Simulation summary

formula; space group; system; theory; result; experiment
La3V2N6; I4/mmm; -; r²SCAN; "volumetric mass density 6.58 g/cm³; decomposition energy (negative if stable) -140 meV/atom; crystal binding energy relative to isolated atoms 6.07 eV atom⁻¹; total DOS at the Fermi energy 0.25 per eV per atom"; -
TlGaTe2; I4/mcm; -; r²SCAN; "volumetric mass density 6.92 g/cm³; decomposition energy (negative if stable) -68 meV/atom; crystal binding energy relative to isolated atoms 2.82 eV atom⁻¹"; -
Pt5SiSb; P4/mmm; -; r2SCAN+rVV10; "volumetric mass density 16.73 g/cm³; crystal binding energy relative to isolated atoms 5.90 eV atom⁻¹; total DOS at the Fermi energy 0.428 per eV per atom"; -
Li2BaGeSe4; I-42m; -; r2SCAN+rVV10; "volumetric mass density 4.41 g/cm³; decomposition energy (negative if stable) -27 meV/atom; crystal binding energy relative to isolated atoms 3.88 eV atom⁻¹"; density = 4.431 g/cm³ (tetragonal, calculated from X-ray cell)
KGe₂N₃; Cmc2₁, No. 36; -; r²SCAN; "volumetric mass density 4.80 g/cm³; decomposition energy (negative if stable) -69 meV/atom; crystal binding energy relative to isolated atoms 4.09 eV atom⁻¹"; -
RbPb2F5; I4/mcm; -; r2SCAN+rVV10; "volumetric mass density 6.74 g/cm³; decomposition energy (negative if stable) 62 meV/atom; crystal binding energy relative to isolated atoms 4.03 eV atom⁻¹"; -
LiV2O5; Pmn21; -; r2SCAN+U; "volumetric mass density 3.32 g/cm³; decomposition energy (negative if stable) 52 meV/atom"; -
Zr₄CN₃; R-3m, No. 166; -; r²SCAN; "volumetric mass density 7.05 g/cm³; decomposition energy (negative if stable) 14 meV/atom; crystal binding energy relative to isolated atoms 7.32 eV atom⁻¹; total DOS at the Fermi energy 0.29 per eV per atom"; -
SnCaF₆; R-3, No. 148; -; r2SCAN+rVV10; "volumetric mass density 3.78 g/cm³; decomposition energy (negative if stable) -71 meV/atom; crystal binding energy relative to isolated atoms 4.73 eV atom⁻¹"; -
LiRbS; P4/nmm, No. 129; -; r²SCAN; "volumetric mass density 2.93 g/cm³; decomposition energy (negative if stable) -28 meV/atom; crystal binding energy relative to isolated atoms 3.15 eV atom⁻¹"; -
D019 lanthanum trialuminide; -; -; r²SCAN; "volumetric mass density 4.07 g/cm³; decomposition energy (negative if stable) -29 meV/atom; crystal binding energy relative to isolated atoms 4.16 eV atom⁻¹; total DOS at the Fermi energy 0.34 per eV per atom"; density = 4.12 g/cm³ (X-ray density)
sodium tellurate; Pbcn, No. 60; -; r²SCAN; "volumetric mass density 4.34 g/cm³; crystal binding energy relative to isolated atoms 3.81 eV atom⁻¹"; density = 4.28 g/cm³ (orthorhombic, measured density)
Al₃Fe₈; R-3m, No. 166; -; r²SCAN; "volumetric mass density 6.58 g/cm³; decomposition energy (negative if stable) 25 meV/atom; crystal binding energy relative to isolated atoms 4.55 eV atom⁻¹; total DOS at the Fermi energy 0.72 per eV per atom"; -
BaSe₂S; P-42₁m, No. 113; -; r2SCAN+rVV10; "volumetric mass density 4.96 g/cm³; decomposition energy (negative if stable) 52 meV/atom; crystal binding energy relative to isolated atoms 3.91 eV atom⁻¹"; -
Nb₃CrS₆; P6₃22, No. 182; -; r2SCAN+rVV10; "volumetric mass density 4.98 g/cm³; decomposition energy (negative if stable) -40 meV/atom; crystal binding energy relative to isolated atoms 5.59 eV atom⁻¹; total DOS at the Fermi energy 0.12 per eV per atom"; -
CrB-type GaNd; -; without spin polarization; r²SCAN; "volumetric mass density 6.74 g/cm³; total DOS at the Fermi energy 0.784 per eV per atom"; -